DD-PBE0 on HSE06 geometries predicts that Ca on the Al site complexed with Cl on the O site in alpha-Al2O3 (charge +2, spin 1, about C1 symmetry, nucleus: Al with 6 O at 1.80 to 2.11 Å, 5.9 Å from the atom with the most spin) (remark: the isotropic part lacks core polarization) has an isotropic ²⁷Al hyperfine coupling a of -14.8 MHz and an axial ²⁷Al hyperfine coupling b (A∥ = a + 2b) of 0.41 MHz.
HSE06 predicts that C on the N site complexed with Li on the Al site in wurtzite AlN in P63mc (charge -2, spin 1/2, about C3v symmetry, nucleus: Al with 4 N at 1.87 to 1.90 Å, 4.25 Å from the atom with the most spin, mean of 6 alike) (remark: the isotropic part lacks core polarization) has an isotropic ²⁷Al hyperfine coupling a of 1.09 MHz and an axial ²⁷Al hyperfine coupling b (A∥ = a + 2b) of 0.38 MHz.
DD-PBE0 on HSE06 geometries gives Al on the Hf site complexed with F on the O site in ordered Hf0.5Zr0.5O2 in Pc (polar orthorhombic phase, Hf and Zr in alternate (001) planes, charge +1, spin 1/2, on the O site with 2 Hf and 1 Zr at a mean 2.11 Å, about C1 symmetry, nucleus: Al with 5 O at 1.84 to 1.96 Å, part of the defect, 1.96 Å from the atom with the most spin) (remark: a lower, rearranged state exists; the isotropic part lacks core polarization) an isotropic ²⁷Al hyperfine coupling a of -24.0 MHz and an axial ²⁷Al hyperfine coupling b (A∥ = a + 2b) of 0.93 MHz.